germanium monovacancy near the interface of GeO$_2$ with the (001) face of germanium, 3.5 Å into the Ge from interface 1, at a site bonded to 4 Ge by DFT-HSE06 (remark: one site in one model; this method missed its lab check) -> isotropic Ge-73 hyperfine coupling of the atom with the most spin (charge state -1) -192.5 MHz